First-principles data

We ran HSE06 on hafnium gold sulfide (Hf₄AuS₈) [F4̄3m] (remark: doubtful: it includes the strain energy of another functional's geometry) and found that its ΔHf is -1.51 eV atom⁻¹.
We ran PET-MAD-S 1.6 (machine-learned potential) on Sc6As3Sb2Bi [C2/m] and found that its ΔHf is -1.30 eV atom⁻¹.
We ran r²SCAN on As12 Cd3 Ge5 Sn1 Zn3 [P1] and found that its ΔHf is -0.19 eV atom⁻¹.
When Cu4Ni [I4/m] is calculated with PET-OMat-S (machine-learned potential), the ΔHf is 0.00 eV atom⁻¹.
We ran HSE06 on zirconium cobalt germanide (Zr₂CoGe₂) [C2/m] (remark: doubtful: it includes the strain energy of another functional's geometry) and found that its ΔHf is -0.71 eV atom⁻¹.
We ran SevenNet-l3i5 (machine-learned potential) on Zn5Se2Te3 [Imm2] and found that its ΔHf is -0.56 eV atom⁻¹.
When Ba3Hf3AsP5 [Cm] is calculated with r²SCAN, the ΔHf is -1.32 eV atom⁻¹.
We ran r²SCAN on intermetallic Sc₃NiZn₂ [P4/mmm] and found that its ΔHf is -0.44 eV atom⁻¹.
We ran HSE06 on intermetallic Mg₂LaY₂ [Cmcm] (remark: doubtful: it includes the strain energy of another functional's geometry) and found that its ΔHf is -0.11 eV atom⁻¹.
We ran r²SCAN on Pb6 S1 Se3 Te2 [C2/m] and found that its ΔHf is -0.60 eV atom⁻¹.
We ran WC on GaBiV2O8 [P-1] (remark: doubtful: it includes the strain energy of another functional's geometry) and found that its ΔHf is -2.08 eV atom⁻¹.
We ran LDA on ZrW2O8 [P-3m1] (remark: doubtful: it includes the strain energy of another functional's geometry) and found that its ΔHf is -2.73 eV atom⁻¹.